{"compound": "CuIn3As2S2", "space_group": "P-4m2", "system": "on the lattice of CuIn3P2S2", "method": "TM", "theoretical E_g [eV]": 0.00}